{"formula": "AlNbO6Sr2", "sg": "No. 225", "case": "-0.8% [110] uniaxial strain", "xc": "r2SCAN+D3(BJ)-ATM", "lowest ω_opt(Γ) (< 0 if imaginary) [cm⁻¹]": 21.50, "one-third of the trace of the high-frequency dielectric tensor": 4.239, "mean long-wavelength refractive index": 2.059}
{"formula": "cubic O3Y2", "xc": "r2SCAN", "lowest ω_opt(Γ) (< 0 if imaginary) [cm⁻¹]": 110.5}